Simulation summary

gas-phase reaction between IrCl(CO)<sub>3</sub> and CH<sub>3</sub> yielding Ir(CO)<sub>3</sub> and CH<sub>3</sub>Cl by abstraction by ωB97X-D3(BJ) -> bond length r(Ir–Cl) (reactant 1, reacting bond) 2.33 angstrom, MBO(Ir–Cl) for the reacting bond in the first reactant 0.75, Ir partial charge in the first reactant (Hirshfeld scheme) 0.00 e